First-principles data

## tetragonal (P42/nmc) ZrO2 with Nd on 6.25% of the cation sites and compensating vacancies on 1.56% of the O sites, clamped to the polar phase's (001) plane at +2% biaxial strain, in its own lowest orientation, one quasi-random Zr30Nd2O63 cell
r2SCAN+rVV10 results
remark: not checked against measurements; the tetragonal cell is distorted, and is tetragonal only on average
mean optical dielectric constant: 4.89

## Cu₂O(100) with 5.6×10¹⁴ cm⁻² bridging OH (copper native oxide model), reaction [C5H7O2]* + HfCl4 → Cl* + [C5H7O2]HfCl3* at a full inhibitor layer of acetylacetone (enol) (bound by Hacac + OH* → C5H7O2* + H2O; 2.8 per nm²), 1.43 nm² cell, gas at 10 Pa
transition-state theory on optB88-vdW//r2SCAN+rVV10 results
remark: not checked against measurements; a product has no bond to the surface, and might desorb; from a constrained structure, not a true saddle; other bonds change too; with estimated vibrations
base-10 logarithm of the reverse rate coefficient in s⁻¹ at 250 °C: 1.7

## one Ir atom on free-standing monolayer 1H-WSe2 with two neighbouring empty Se columns
RPBE on r2SCAN+rVV10 geometries results
remark: the same calculation in r2SCAN+rVV10 missed its lab check; the top is a crossing of two electronic states
energy of the transition state for crossing the sheet, with the free atom as zero: -4.80 eV
saddle-point energy for permeation through the sheet, relative to an adatom on the pristine sheet: -2.96 eV

## TiO₂ (anatase, 8 f.u. cell, 1 Te in place of Ti), stress-free, space group Cm
GGA-PBEsol results
remark: not checked against measurements
lowest zone-center optical phonon frequency of the 24-atom cell without LO-TO splitting: 50 cm^-1
highest Γ-point optical phonon frequency (24-atom cell, without LO-TO splitting): 786 cm^-1

## gas-phase dissociation Ti(OEt)2⁺ → Ti(OEt)⁺ + OEt
ωB97M-V//ωB97X-D3(BJ) results
remark: not checked against measurements; a structure keeps a stray imaginary mode
reaction energy for dissociation at 0 K: 4.59 eV

## amorphous In-Ga oxide (In:Ga = 1:5), O atom (bonded to 2 In and 1 Ga; 2.46 Å from the defect) at interstitial H (charge +1; as a hydroxyl; nearest metals Ga at 2.3 Å, Ga at 2.4 Å, Ga at 2.5 Å, In at 3.1 Å and In at 3.2 Å)
LAK on r2SCAN geometries results
remark: such values missed their lab check; a learned potential made the glass
¹⁷O quadrupole coupling C_Q (eQV_zz/h): 4.66 MHz

## fcc Ir [Fm-3m], Ag migration by the vacancy mechanism, path: the lowest for long-range travel, on Ir's site, paired with a vacancy of Ir
GGA-PBEsol results
remark: this method missed its lab check
activation volume for migration (positive when the barrier increases with pressure): 3.3 Å^3
minimum ∂Em/∂ε_biax over orientations, (111) plane, tensile strain positive: -158 meV/%
dE_m/dε for in-plane biaxial strain, (111) plane (ε > 0 in tension, max. over orientations): -77 meV/%
(∂Em/∂ε)_min over orientations, uniaxial stress along [100], tension positive: -194 meV/%
maximum strain derivative of the migration barrier over orientations, uniaxial stress along [100] (tensile strain positive): 63 meV/%

## gaseous Co(CO)⁻, triplet, anion of: carbonylcobalt
ωB97X-D3(BJ) results
internuclear separation R(Co–C): 1.710 Å

## Sn(NMe2)4 adsorbed on bare Co(0001), coverage 0.68 per nm², intact
r2SCAN+rVV10 results
remark: this method missed its lab check; at best metastable, as a reacted form is lower in r2SCAN+rVV10
adsorbate binding energy Eb (more negative = stronger binding): -2.48 eV

## sellaite (magnesium difluoride), interstitial B, in the growth that favours it most, with chemical potentials relative to the elements of 0 eV for B
r2SCAN with HSE06 band edges results
remark: a lower state may be missing; an unsure finite-size correction; not checked against measurements
defect formation energy ΔHD,q (q = +3, EF = EV): -11.01 eV
defect formation energy ΔHD,q (q = +2, EF = EV): -5.56 eV
defect formation energy ΔHD,q (q = -3, EF = EV): 34.60 eV
ΔHf (EF = E_VBM + Eg/2): 3.19 eV

## non-crystalline In₂O₃, In atom (bonded to 6 O; 3.49 Å from the defect) at an O vacancy holding two H (charge 0; as two H on metals; the missing O was bonded to 4 In; nearest metals In at 2.0 Å, In at 2.2 Å, In at 2.3 Å, In at 2.6 Å and In at 3.7 Å)
LAK on r2SCAN geometries results
remark: such values missed their lab check, which had only other elements; a learned potential made the glass
quadrupole coupling constant C_Q of ¹¹⁵In: -179 MHz

## the gas-phase dissociation GeMe3(SiMe3) → GeMe2(SiMe3) + CH3
PBE0-D3(BJ)//ωB97X-D3(BJ) results
remark: not checked against measurements
bond dissociation energy at 0 K: 3.18 eV